Simulation summary

1. hexagonal Ti<sub>2</sub>AlC (P6<sub>3</sub>/mmc, #194), V_Al–Cl complex: RPBE on rescaled r²SCAN geometries (remark: not checked against measurements) log₁₀ c<sub>v</sub> for 50% Cl trapping at 100 °C (c<sub>v</sub> in vacancies per host atom) -48.0, log₁₀ c<sub>v</sub> for 50% Cl trapping at 400 °C (c<sub>v</sub> in vacancies per host atom) -27.3, log₁₀ c<sub>v</sub> for 50% Cl trapping at 800 °C (c<sub>v</sub> in vacancies per host atom) -17.7
2. (101) surface of α-cristobalite SiO<sub>2</sub> with a single-silanol density of 4.9 nm⁻², surface O atom (bonded to Si, and to Fe of the adsorbate; 0.3 Å below the adsorbate-free surface's top heavy atom) beside the adsorbed product of the step O-Fe(C5H5)* + H2O → O-Fe(OH)* + CpH (earlier: FeCp2 binds at O-H and loses Cp as CpH), adsorbate coverage of 0.61 per nm²: r²SCAN on r²SCAN+rVV10 geometries (remark: the product may have lower forms; less sure, as electrons probably drifted into a level that the hole pulls down) Bader charge of O with the core hole (hole charge included) -0.84 e